formation of [Si(C2O4)2(H2O)2] from [Si(C2HO4)(OH)3(H2O)] and C2H2O4 in aqueous solution with release of 2 H2O, ligand, in any protonation state: oxalate / ωB97M-V/SMD//B3LYP-D4 with 12 explicit outer waters (remark: not checked against measurements, and ωB97M-V/SMD's mean absolute error on binding constants is 1.8 log units) / log K at 25 °C 8.0 / ΔrG° at 25 °C -45.8 kJ mol⁻¹